Calculated properties

1. In2PbF4 (space group I4/mmm, #139): HLE17 calculated smallest direct gap 2.942 eV
2. Ti4Mo3 (space group Cm, #8): PET-MAD-S 1.6 (machine-learned potential) formation energy -0.12 eV per atom
3. ordered Pb2SnS1.5Se1.5 (space group Cm, #8): PBEsol shear modulus (Hill average) 28.06 GPa, Young's modulus (Hill average) 70.80 GPa, Poisson's ratio (Hill average) 0.262, longitudinal speed of sound in a polycrystal 3.446 km/s, transverse speed of sound in a polycrystal 1.958 km/s
4. ordered In0.75Ga0.25Se (space group R3m, #160), +2% biaxial strain in the (0001) plane, other dimensions held: HSE06+D3 calculated smallest direct gap 0.897 eV, energy relative to the unstrained cell 5.890 meV/atom, mean in-plane stress, positive in tension 1.675 GPa